First-principles data

Calculations on a substitutional cadmium impurity in cubic carbon in #227 (charge +1, spin 3/2, about Td symmetry, nucleus: C with 4 C at 1.49 to 1.56 Å, 1.49 Å from the atom with the most spin, mean of 12 alike) with PBEsol on HSE06 geometries yield an isotropic HFCC for ¹³C of -3.82 MHz, an anisotropic ¹³C HFC A_aniso (A∥ = A_iso + 2A_aniso) of 0.86 MHz and a net spin within the atom's Voronoi cell of 0.018 electrons.